DFT results

HSE06 run on interstitial H in amorphous In-Ga-Zn oxide (In:Ga:Zn = 1:1:2), mean over sites (remark: a learned potential made the glass; not checked against measurements; some of its traps are shallow in r2SCAN, and may ionise in a larger cell) finished: energy as a hydroxyl beside two trapped electrons less that as a hydride (charge -1) = -0.42 eV
HISS run on interstitial H in non-crystalline In-Zn oxide of metal ratio In:Zn = 1:2, mean over sites (remark: a learned potential made the glass; not checked against measurements; some of its traps are shallow in r2SCAN, and may ionise in a larger cell) finished: energy as a hydroxyl beside two trapped electrons less that as a hydride (charge -1) = -0.07 eV
HSE06 (relaxed in HSE06) run on interstitial H in non-crystalline In-Ga oxide of metal ratio In:Ga = 1:1, mean over sites (remark: a learned potential made the glass; not checked against measurements; some of its traps are shallow in r2SCAN, and may ionise in a larger cell) finished: energy as a hydroxyl beside two trapped electrons less that as a hydride (charge -1) = -0.42 eV
HISS run on hydrogen interstitial (H_i) in a-In-Ga-Zn-O with In:Ga:Zn = 3:2:1, mean over sites (remark: a learned potential made the glass; not checked against measurements; some of its traps are shallow in r2SCAN, and may ionise in a larger cell) finished: energy as a hydroxyl beside two trapped electrons less that as a hydride (charge -1) = -0.29 eV